{"formula": "Zn4SeS3", "sg": "P-43m", "case": "interstitial W, an ordered alloy", "xc": "HSE06", "remark": "a lower state may be missing; this method missed its lab check", "most positive stable charge state [e]": 3, "lowest stable charge state [e]": -1}
{"formula": "the reaction H2* → 2 H* on Al-terminated θ-CuAl2(001) precovered with 7.5 I per nm²", "case": "1.46 nm² cell", "xc": "harmonic transition-state theory on optB88-vdW//rev-vdW-DF2", "remark": "the same calculation in rev-vdW-DF2 missed its lab check on clean surfaces' barriers; the surface itself rearranges; the layer rearranges into a higher form than its reference, and a lower one may exist; may include a further rebuilding of the surface", "lg(k_fwd/s⁻¹) at 200 °C": -3.9, "lg(k_fwd/s⁻¹) at 300 °C": -1.6, "lg(k_fwd/s⁻¹) at 400 °C": -0.1, "log10 of the reverse rate constant in s⁻¹ at 300 °C, per site at unit coverages": 4.6, "common logarithm of the reaction probability per surface collision from the gas phase at 300 °C, layer blocking not included": -12.5}
{"formula": "ordered Hf₀.₅Zr₀.₅O₂", "sg": "No. 7", "case": "F replacing O, O site, 1 Hf + 2 Zr neighbours at a mean 2.11 Å, net moment 1 μB at charge 0 and 0 μB at charge -1", "xc": "HSE06", "remark": "a lower electronic state was found; such values missed their lab check", "relaxation energy in charge state 0, from the equilibrium geometry of charge state -1 [eV]": 1.29, "Huang–Rhys factor in charge state 0, starting from the geometry of charge state -1": 46, "effective mode energy in charge state 0, one-dimensional 0/-1 configuration coordinate [meV]": 23, "relaxation energy in charge state -1, from the equilibrium geometry of charge state 0 [eV]": 0.76, "Huang–Rhys factor in charge state -1, starting from the geometry of charge state 0": 23, "effective mode energy in charge state -1, one-dimensional 0/-1 configuration coordinate [meV]": 25}
{"formula": "polar orthorhombic (Pca21) Hf₀.₅Zr₀.₅O₂ with Ba on 3.12% of the cation sites and Ta on 6.25% of the cation sites", "case": "unstressed, a single quasi-random Zr₁₅Hf₁₄Ta₂BaO₆₄ supercell, uniform P reversal in which polar and spacer layers trade places", "xc": "r²SCAN+rVV10", "remark": "this method missed its lab check; real films switch at far lower fields", "homogeneous-switching coercive field from the path's steepest slope, forward [MV/cm]": 12.5, "Ec,int from the path's maximum slope, backward direction [MV/cm]": 12.2}
{"formula": "amorphous In-Ga-Zn oxide (In:Ga:Zn = 3:2:1)", "case": "In atom (neighbours O at 2.12, 2.13, 2.13, 2.17 and 2.18 Å; nearest metal Zn at 2.99 Å; 2.37 Å from the defect) at an O vacancy (charge +2; the missing O was bonded to 2 In and 1 Ga; nearest metals Ga at 2.1 Å, In at 2.4 Å, In at 2.4 Å, In at 3.5 Å and Ga at 3.7 Å)", "xc": "HSE06 ΔSCF on r²SCAN geometries", "remark": "not checked against measurements; a learned potential made the glass; without the cell's charged background, about 0.2 eV higher per unit of positive charge", "In 3d core-level shift (CLS) from the mean In binding energy in the pristine film [eV]": 0.18}
{"formula": "diamond (C)", "case": "Mg–O defect pair (Mg_{C}–O_{C}), charge +1, spin 3/2, about Cs symmetry, nucleus: C with 4 C at 1.52 to 1.55 Å, 4.74 Å from the atom with the most spin, mean of 4 alike", "xc": "HSE06", "remark": "the ground state is unsure", "principal ¹³C hyperfine coupling constant of smallest magnitude [MHz]": 6.46, "¹³C hyperfine tensor eigenvalue with the second-largest absolute value [MHz]": 6.58, "A(¹³C) principal value (largest in magnitude) [MHz]": 11.8, "core spin-polarisation contribution to the ¹³C Fermi contact term [MHz]": -1.60}
{"formula": "F/Si(100) at a coverage of 13.5 atoms/nm² (starting from the clean p(2×2) buckled-dimer surface)", "case": "one impact of a neutral 35 eV Ar atom, normally incident, aimed 0.72 Å from F at height 1.0 Å and 1.81 Å from Si at depth 0.2 Å, substrate temperature 0 K, depths relative to the highest substrate atom, negative above it", "xc": "r²SCAN molecular dynamics", "remark": "one trajectory, not a mean", "nearest-neighbor distance of the projectile at t = 1 fs [angstrom]": 3.25, "nearest-neighbor distance of the projectile at t = 6 fs [angstrom]": 2.62, "nearest-neighbor distance of the projectile at t = 11 fs [angstrom]": 2.02, "nearest-neighbor distance of the projectile at t = 16.4 fs [angstrom]": 1.55, "nearest-neighbor distance of the projectile at t = 18.8 fs [angstrom]": 1.49, "nearest-neighbor distance of the projectile at t = 23.3 fs [angstrom]": 1.65}
{"formula": "monoclinic HfO₂", "case": "C–Sr defect pair (C_{O}–Sr_{Hf}), charge -1, spin 1/2, on the O site with 3 Hf at a mean 2.08 Å, about C1 symmetry, nucleus: O with 3 Hf at 2.06 to 2.09 Å, 2.75 Å from the atom with the most spin", "xc": "DD-PBE0 on HSE06 geometries", "isotropic ¹⁷O hyperfine constant A_iso [MHz]": -14.0, "electron–nuclear dipolar coupling constant T for ¹⁷O (A∥ = A_iso + 2T) [MHz]": -4.81, "CQ(¹⁷O) [MHz]": 1.00, "net spin within the atom's Voronoi cell [electrons]": 0.031}
{"formula": "InGaZnO₄ (amorphous, 6.9 surface OH per nm²)", "case": "Sn atom (in C2H7O3Sn; bonded to 3 O, and to 2 O of the surface) of the adsorbed product of the step O-Sn(OMe)3* + H2O → O-Sn(OH)(OMe)2* + MeOH (earlier: Sn(OMe)4 monomer binds at O-H and loses OMe as MeOH), θ = 0.86 nm⁻²", "xc": "r²SCAN ΔSCF on r²SCAN+rVV10 geometries", "remark": "its lab check passed, but had no case like this; one small patch, and a learned potential made the glass; the surface is metastable, as it has a lower form; its calibration, in a metal, may not carry over; the product may have lower forms", "Sn 3d5/2 binding energy (referenced to the vacuum level of the adsorbate-free surface, calibrated to one measured line) [eV]": 491.77}
{"formula": "V2AlC", "sg": "P63/mmc", "case": "Li migration by the vacancy mechanism, on Al's site, paired with a vacancy of Al", "xc": "PBEsol on r²SCAN geometries", "remark": "not checked against measurements; activation energies built on it missed their lab check", "migration energy in the (001) plane [eV]": 0.84, "highest saddle-point energy for solute jumps, relative to the most stable solute–vacancy pair [eV]": 0.80}
{"formula": "monoclinic (P21/c) Hf0.5Zr0.5O2 with Ca on 6.25% of the cation sites and compensating vacancies on 3.12% of the O sites", "case": "clamped to the polar phase's (111) plane at 0% biaxial strain, in its own lowest orientation, one quasi-random Hf15Zr15Ca2O62 cell", "xc": "PBEsol", "remark": "not checked against measurements; the monoclinic phase is strongly distorted", "total energy relative to the ferroelectric orthorhombic (Pca2_1) film [meV per formula unit]": 45.3}
{"formula": "monoclinic Ga₂O₃", "case": "C–N defect pair (C_{O}–N_{O}), charge +1, at a 3-fold site of O, C1 symmetry, atom: the defect's C, with 1 N and 2 Ga as neighbours", "xc": "r²SCAN", "on-site force constant along the stiffest axis (all other atoms fixed) [eV/Å²]": 56.2, "second-largest eigenvalue of the single-atom Hessian (all other atoms frozen) [eV/Å²]": 25.4, "on-site force constant along the softest direction (all other atoms fixed) [eV/Å²]": 9.98}
{"formula": "gaseous ZrH(vinyl)3", "case": "name: hydridotrivinylzirconium", "xc": "binary-encounter-Bethe (BEB) theory on Hartree-Fock orbitals with an ωB97M-V threshold", "remark": "not checked against measurements", "70 eV total electron ionisation (EI) cross-section [Å²]": 19.6, "100 eV total electron ionisation (EI) cross-section [Å²]": 18.9, "200 eV total electron ionisation (EI) cross-section [Å²]": 14.7, "500 eV total electron ionisation (EI) cross-section [Å²]": 8.56, "1000 eV total electron ionisation (EI) cross-section [Å²]": 5.17}
{"formula": "W(CO)₆/In₀.₅Ga₀.₅As(110), clean surface", "case": "adsorbed as the whole molecule, 0.69 per square nanometre", "xc": "r²SCAN+rVV10", "remark": "this method missed its lab check; the alloy is an ordered stand-in", "adsorption energy (negative if bound) [eV]": -0.59}
{"formula": "AlN(0001), with three F for every four top Al atoms, after replacing 1.0 N per nm² by 3 F each", "case": "simulation cell with a 1.00 nm² cross-section parallel to the surface", "xc": "HSE06//r²SCAN+rVV10", "remark": "a rebuilt layer, which a real surface needn't reach; the polar slab has an unscreened field", "vacuum level shift relative to the unmodified surface, referenced to the electrostatic potential deep in the slab [eV]": 0.53}
{"formula": "reaction CO* → C* + O* on Si-terminated NiSi2(111) precovered with 7.8 CO per nm²", "case": "1.15 nm² of surface per periodic cell", "xc": "harmonic transition-state theory on optB88-vdW//rev-vdW-DF2", "remark": "the same calculation in rev-vdW-DF2 missed its lab check on clean surfaces' barriers; the surface itself rearranges; an adsorbed state may be short-lived; the layer has a lower arrangement that the search missed; the layer is metastable", "lg(k_fwd/s⁻¹) at 200 °C": -1.7, "lg(k_fwd/s⁻¹) at 300 °C": 1.0, "lg(k_fwd/s⁻¹) at 400 °C": 2.9}
{"formula": "the reaction CCCHCHCHCC* → CCHCHCHCC* + C* on Rh(100)", "xc": "rev-vdW-DF2", "remark": "this method missed its lab check; the barrier may be far too high, as the path may not begin at the reactant's lowest pose", "energy barrier for the surface reaction from the adsorbed initial state [eV]": 1.48}
{"formula": "wurtzite GaN", "sg": "No. 186", "case": "Mn replacing Ga, defect conc. 1E20/cm3, q = +2, 2 unpaired e⁻, excl. free-carrier scattering", "xc": "PBEsol (partly with r²SCAN force constants) + T-matrix and Boltzmann transport", "remark": "the same calculation in r2SCAN missed its lab check on dopants that give free carriers; the defect's scattering is probably a little low; leaves out scattering by the defect's spin or reorientation; the change in the bonds probably reaches beyond the atoms calculated; from a small supercell, whose images affect the defect strongly", "mean inverse phonon lifetime at 1 THz from defect-induced force-constant changes alone [ns⁻¹]": 0.017, "mean inverse phonon lifetime at 1.5 THz from defect-induced force-constant changes alone [ns⁻¹]": 0.10, "mean inverse phonon lifetime at 2 THz from defect-induced force-constant changes alone [ns⁻¹]": 0.38, "mean inverse phonon lifetime at 3 THz from defect-induced force-constant changes alone [ns⁻¹]": 2.9, "mean inverse phonon lifetime at 4 THz from defect-induced force-constant changes alone [ns⁻¹]": 18, "mean inverse phonon lifetime at 6 THz from defect-induced force-constant changes alone [ns⁻¹]": 50}
{"formula": "near-interface N vacancy with incorporated O in the Si₂N₂O/Si(001) stack", "case": "Si side of interface 1, d = 0.2 Å", "xc": "r²SCAN", "remark": "one site in one model; not checked against measurements", "ΔE_pass (molecular O₂ reference, EF at Si midgap, negative if exothermic) [eV]": -5.21, "passivation reaction energy (negative if exothermic) from H₂O, releasing H₂, Fermi level at mid-gap of Si [eV]": -2.72}
{"formula": "Zn2SnO4", "sg": "P4122", "case": "W on Sn's site", "xc": "HSE06", "zero-phonon line (ZPL) for hole capture at q = +1 [eV]": 2.67, "E_rel (h⁺ capture at q = +1) [eV]": 1.01, "⟨ħω⟩ (h⁺ capture, initial q = +1) [meV]": 73, "lower limit of the Huang-Rhys parameter for hole capture at q = +1": 13.9, "classical barrier ΔEb for non-radiative hole capture in the +1 charge state [eV]": 0.68, "PL peak position for radiative hole capture by the +1 charge state [eV]": 1.66}
{"formula": "[Rh(NH₃)₄(H₂O)₂]^3+ + NH₃ <=> [Rh(NH₃)₅(H₂O)]^3+ + H₂O (aqueous)", "xc": "PBE0-D3(BJ)/SMD//B3LYP-D4 with no outer waters", "remark": "the same calculation in ωB97M-V/SMD missed its lab check; the method's mean absolute error on like measurements is 10.0 log units", "log₁₀ K_bind (25 °C)": 11.3}
{"formula": "amorphous In-Ga oxide (In:Ga = 1:2)", "case": "Ga atom (bonded to 4 O at 1.78 to 1.84 Å), defect-free, quenched sample 3", "xc": "HSE06 on r²SCAN geometries", "remark": "such values missed their lab check; a learned potential made the glass", "⁷¹Ga quadrupolar coupling constant C_Q [MHz]": -19.1}
{"formula": "rs-ZnO with 16.7 cation% Na and 16.7 cation% Ga", "case": "fully relaxed Zn₃₂Na₈Ga₈O₄₈ supercell, one special quasi-random structure", "xc": "r²SCAN+rVV10", "remark": "not checked against measurements", "unit-cell dimension a [angstrom]": 4.273}
{"formula": "amorphous 3:1:1 indium-gallium-zinc oxide", "case": "O atom (bonded to 3 In and 1 Ga; 3.96 Å from the defect) at an O vacancy holding one H (charge -1; as H on metal; the missing O was bonded to 2 In and 2 Zn; nearest metals Zn at 1.9 Å, In at 2.2 Å, In at 2.3 Å, Zn at 2.3 Å and Zn at 3.0 Å)", "xc": "r²SCAN", "remark": "not checked against measurements; a learned potential made the glass; it may ionize in a larger cell; metals trap two of the electrons, and in HSE06 such forms are almost never as stable as charge +1; without the cell's charged background, about 0.2 eV higher per unit of positive charge; with the core hole its sign may differ", "ΔEB(O 1s, initial state) with respect to the pristine-film O average [eV]": 0.26, "O 1s binding energy shift without final-state effects, relative to the same atom in the absence of the defect [eV]": -0.02}